Computed values

According to r2SCAN+rVV10, InGa$_{2}$S$_{4}$ (P1) has a bulk modulus of 31 GPa. At the r²SCAN level, ZnSCl$_{2}$ (R3) shows a net moment of 0.00 μB per atom. At the r²SCAN level, the (101) surface of CsRuIr$_{2}$As$_{3}$ (P2$_{1}$/m) shows a surface energy of 0.22 J/m². At the GGA-PBEsol level, KCuTe (P2$_{1}$3) shows a shear modulus of 7 GPa and a Young's modulus of 19 GPa. According to r2SCAN+rVV10, LiCa3AlAs2Se2 (P2/m) has a net moment of 0.00 μB per atom. At the r2SCAN+rVV10 level, Hf6Ge7Se7 (P4/nmm) shows an elongation of the equilibrium shape of 1, a flatness of the equilibrium shape of 4.08, a share of the equilibrium shape on its main form of face of 67 %, a mean surface energy of the equilibrium shape of 0.59 J/m², a formation energy of a 5 nm particle of -0.851 eV per atom and a sphericity of the equilibrium shape of 0.67. At the r²SCAN level, Na3LiMo6Se8 (P-1) shows a volume of 20.2 Å³ per atom. According to r2SCAN+rVV10, GaSbTe$_{2}$ (Pnma) has a density of 5.43 g/cm³, an energy above competing phases of 58 meV/atom and a cohesive energy of 2.92 eV/atom. According to r²SCAN, the (02$\bar{2}$1) surface of Zr$_{2}$Re$_{3}$Os (R$\bar{3}$) has a surface energy of 3.00 J/m². According to HSE, Mg$_{11}$Al$_{6}$Ti$_{6}$O$_{32}$ (C2/m) has a calculated least direct gap of 5.12 eV, a density of 3.59 g/cm³ and an energy above competing phases of 34 meV/atom. According to the study of a molecule's splitting in DFT (r2SCAN, on a path from the gas that only a learned potential relaxed), the (001) surface of Sr2C2O (Pnma) (remark: on (001)) has a barrier to splitting gaseous NH3 in r2SCAN of 0.00 eV. According to r2SCAN+U, the (20$\bar{1}$) surface of Ac$_{3}$FeAl$_{2}$O$_{9}$ (C2/m) has an ionization potential of 4.79 eV.